Simulation summary

A titanium–fluorine defect pair (Ti<sub>Zr</sub>–F<sub>i</sub>) in monoclinic ZrO<sub>2</sub> (space group P2<sub>1</sub>/c) (charge -2, spin 1/2, about C1 symmetry, nucleus: Zr with 7 O at 2.03 to 2.33 Å, 3.74 Å from the atom with the most spin) was studied in hybrid DFT (HSE06) (remark: hardly checked against measurements for such a metal; the isotropic part is numerically unsure by about 3 MHz; the isotropic part lacks core polarization), where its smallest-magnitude principal value of the ⁹¹Zr hyperfine tensor equals -3.85 MHz, its A(⁹¹Zr) principal value (middle in magnitude) equals -4.14 MHz and its ⁹¹Zr principal hyperfine coupling constant of largest magnitude equals -5.87 MHz.